DFT results

compound & symmetry & case & method & electron affinity χ [eV] \\
\hline
NaLiNb2Se4 & P-3m1 & (10-10) surface, 6.1 Å film & HSE06 & 4.30 \\